First-principles data

r²SCAN+rVV10 run on alpha-cristobalite SiO₂ (101) surface carrying 4.9 × 10¹⁴ single silanols/cm², band of the symmetric C-H stretch of CH3 bonded to C (one mode per cell) at the reacting site after the step O-H* + Si(nPr)(OMe)3 → O-Si(nPr)(OMe)2* + MeOH, 1.6 nm² surface cell (remark: not checked against measurements; the product may have lower forms) finished: out-of-plane IR intensity per cell = 0.0 km/mol
DFT-PBEsol run on Si(111) with 100% of its topmost atoms present as Si–H (one H each), band of the antisymmetric deformation of CH3 bonded to C (mixed with the scissor of CH2 bonded to C and N; 7 modes per cell) at the reacting site after the step Si-H* + Hf(NEtMe)4 → Si-Hf(NEtMe)3* + HNEtMe, 1.2 nm² surface cell (remark: not checked against measurements; the product may have lower forms; rough, from few k-points) finished: absolute IR intensity A per cell (E ∥ surface, both directions summed) = 38 km/mol
DFT-PBEsol run on β-Si₃N₄(0001) with NH₂ and NH coverages of 6.0 and 6.0 nm⁻², band of the rock of CH3 bonded to N (the 3rd highest in wavenumber of 4 such; one mode per cell) at the reacting site after the step N-H* + SiMe3(NMe2) → N-SiMe2(NMe2)* + CH4, 1.5 nm² surface cell (remark: not checked against measurements; the product may have lower forms) finished: out-of-plane IR intensity per cell = 0.0 km/mol
DFT-PBEsol run on H-saturated Ge(100)-2×1 (two H per dimer, one on each Ge), band of the symmetric Hf-Cl stretch of Cl bonded to Hf (one mode per cell) at the reacting site after the step Ge-H* + HfCl4 → Ge-HfCl3* + HCl, 1.3 nm² surface cell (remark: not checked against measurements; the product may have lower forms) finished: out-of-plane IR intensity per cell = 14 km/mol
DFT-PBEsol run on hydroxylated monoclinic HfO₂(-111) slab carrying 2.3 bridging and 2.3 terminal OH groups per square nanometer, band of the torsion of OH bonded to Hf (mixed with the bend of OH bonded to Hf; 2 modes per cell) at the reacting site after the step Mo(CO)6 → Mo(CO)5* + CO, 1.3 nm² surface cell (remark: not checked against measurements; the product may have lower forms; less sure, as it couples to atoms that were held; rough, from few k-points) finished: absolute IR intensity A per cell (E ∥ surface, both directions summed) = 190 km/mol
rev-vdW-DF2 run on hydroxyl-terminated α-Al₂O₃(0001) (15.3 μ-OH/nm²), band of the bend of OH bonded to two Al (the 2nd highest in wavenumber of 3 such; one mode per cell) at the reacting site before the step O-H* + MoOCl4 → O-MoOCl3* + HCl, 1.4 nm² surface cell (remark: not checked against measurements; less sure, as it couples to atoms that were held) finished: out-of-plane IR intensity per cell = 0.0 km/mol